DFT results

We ran r2SCAN meta-GGA on Mn<sub>2</sub>Ti<sub>6</sub>V (space group C2/m, #12) and found that its atomic volume is 15.8 Å^3/atom. We ran r2SCAN meta-GGA on VMnNiIr (space group Pmmm) (remark: metallic, and in good metals electrons carry most of the heat) and found that its Pugh ratio (K/G) is 2.06, its longitudinal acoustic velocity is 5.29 km/s, its transverse elastic wave velocity v<sub>t</sub> is 2.87 km/s, its Debye velocity is 3.20 km/s, its Debye characteristic temperature is 408 K and its minimum lattice thermal conductivity κ<sub>min</sub> is 1.1 W/m-K. When Fe<sub>15</sub>Si (space group Pm-3m, #221) is calculated with r²SCAN+SOC, the orbital moment μ<sub>L</sub> of Si for spins parallel to the a axis is 0.003 μ_B. We ran r2SCAN meta-GGA on BaRh2Ge2 (space group P21/c) and found that its PDOS(E<sub>F</sub>) of barium 5d orbitals per eV per atom of Ba is 0.34, its PDOS(E<sub>F</sub>) of rhodium 4d orbitals per eV per atom of Rh is 0.33, its PDOS(E<sub>F</sub>) of germanium 4s orbitals per eV per atom of Ge is 0.030 and its PDOS(E<sub>F</sub>) of germanium 4p orbitals per eV per atom of Ge is 0.27. When C<sub>13</sub>H<sub>17</sub>BrO<sub>3</sub> (space group P2<sub>1</sub>, #4) is calculated with r²SCAN+rVV10, the V<sub>zz</sub>(Br) is 72.9 ×10²¹ V/m², the Br quadrupolar asymmetry parameter η<sub>Q</sub> is 0.12, the Br quadrupolar coupling magnitude is 544 MHz and the highest zero-field quadrupole resonance frequency of the Br nuclei is 273 MHz. We ran r2SCAN meta-GGA on σ-AlNb<sub>2</sub> and found that its ΔH<sub>f</sub> is -0.35 eV per atom. We ran r²SCAN+rVV10 on H<sub>2</sub>S<sub>2</sub>TeTh<sub>2</sub> (space group R-3m, #166) and found that its m*<sub>DOS</sub> (electrons) is 5.8 m0, its N<sub>c</sub> at 300 K is 3.5e+20 cm^-3, its ΔE to next CB is 0.00 eV, its effective mass of holes is 1.2 m0, its hole density-of-states effective mass is 4.2 m0 and its VB effective density of states at 300 K is 2.1e+20 cm^-3. We ran r2SCAN meta-GGA on delta-Ga<sub>3</sub>Ni<sub>5</sub> and found that its abs. cross section per particle volume (small sphere in water, 400–700 nm) is 22 μm²/μm³ and its abs. cross section per particle volume (small sphere in water, 700–1350 nm) is 3.9 μm²/μm³. When SSeTlY (space group P6<sub>3</sub>mc, #186) is calculated with r²SCAN+rVV10, the d<sub>NN</sub>(Y–S) is 2.74 Å, the d<sub>NN</sub>(Y–Se) is 2.87 Å and the d<sub>NN</sub>(Tl–Se) is 3.23 Å. When AlAsC<sub>2</sub>V<sub>4</sub> (space group P-6m2, #187) is calculated with r2SCAN meta-GGA, the V 3d orbital occupancy per atom is 3.9, the centre of gravity of the occupied V 3d states with respect to the Fermi energy is -2.80 eV, the Al 3p orbital occupancy per atom is 2.3, the centre of gravity of the occupied Al 3p states with respect to the Fermi energy is -3.31 eV, the C 2p orbital occupancy per atom is 3.3 and the centre of gravity of the occupied C 2p states with respect to the Fermi energy is -4.66 eV. We ran r2SCAN meta-GGA on Ba<sub>3</sub>GaInSn<sub>2</sub> (space group Imm2, #44) and found that its modulus of rigidity is 21.0 GPa, its elastic modulus is 51.8 GPa, its Poisson's ratio is 0.23, its crystallographic density D<sub>x</sub> is 5.38 g/cm³, its inverse volume compressibility is 32.4 GPa and its universal anisotropy factor A<sub>U</sub> is 0.30. We ran r²SCAN+U on CuF<sub>6</sub>NiZn (space group P4<sub>2</sub>nm, #102) and found that its c-axis hole effective mass is 47 m0. When CsFeH<sub>6</sub>K<sub>2</sub> (space group I4/mmm, #139) is calculated with r2SCAN meta-GGA, the electron effective mass in the ab plane is 1.8 m0. We ran r²SCAN+rVV10 on ordered Y<sub>3</sub>SbTe<sub>1.5</sub>Se<sub>0.5</sub> (space group C2/m, #12) (remark: metallic, and in good metals electrons carry most of the heat) and found that its Pugh ratio (K/G) is 1.79, its longitudinal acoustic velocity is 4.43 km/s, its transverse elastic wave velocity v<sub>t</sub> is 2.50 km/s, its Debye velocity is 2.79 km/s, its Debye characteristic temperature is 272 K and its minimum lattice thermal conductivity κ<sub>min</sub> is 0.57 W/m-K. When BRu<sub>6</sub>Ta<sub>2</sub> (space group Fm-3m, #225) is calculated with r2SCAN meta-GGA, the wavelength of the reflectance dip is 700 nm and the R<sub>min</sub> at the reflectivity dip is 50 %. When Al<sub>2</sub>Mg<sub>5</sub>Zn<sub>12</sub> (space group C2/m, #12) is calculated with r2SCAN meta-GGA, the atomic volume is 16.7 Å^3/atom.